GGA-PBEsol run on M-type TaGdO4 in C2/c, No. 15, rhenium at the tantalum position (Re_Ta), 1 in every 4 substituted finished: substitution energy = 5.82 eV
BEEF-vdW run on orthorhombic NiPt3Ca2Ge4 in C222, No. 21, lead at the germanium position (Pb_Ge) (site 2 of 3), 1 in every 12 substituted (remark: doubtful: it includes the strain energy of another functional's geometry) finished: substitution energy = 1.04 eV
MACE-MPA-0+D3(BJ) (machine-learned potential) run on Cu2HgSnTe4 in I-42m, Se substituting for Hg, 1 in 4 finished: substitution energy = 1.26 eV
GGA-PBEsol run on beta-ZrSi in Cmcm, No. 63, manganese at the silicon position (Mn_Si), 1 in every 12 substituted finished: substitution energy = 2.21 eV
r2SCAN+SOC run on monoclinic Y3Ca2S6 in C2/m, No. 12, chlorine at the sulfur position (Cl_S) (site 2 of 2), 1 in every 18 substituted (remark: doubtful: it includes the strain energy of another functional's geometry) finished: substitution energy = 0.88 eV
r2SCAN+SOC run on TiIrGe in P-62c, Pb substituting for Ge, 1 in 12 (remark: doubtful: it includes the strain energy of another functional's geometry) finished: substitution energy = 1.67 eV
GGA-PBEsol run on tetragonal ordered Ba0.5Sr0.25Ca0.25 in P4mm, No. 99, magnesium at the barium position (Mg_Ba) (next to 8 Ba, 4 Ca and 2 Sr), 1 in every 16 substituted finished: substitution energy = 0.30 eV
r2SCAN+rVV10 run on monoclinic MgB7 in C2/m, No. 12, tellurium at the magnesium position (Te_Mg) (12-fold site), 1 in every 8 substituted finished: substitution energy = 8.77 eV